Calculated properties

Cs4GeS4 [P4_2/nmc] by GGA-PBE → atomic volume 38.2 Å3/atom
CsHfTaO5 [C2/m], species: CO2 by a search for the first reaction (r²SCAN), in part estimated by learned potentials → energy released on CO2 uptake 1.03 eV per molecule, relative mass taken up as CO2 in the first step 1.5 %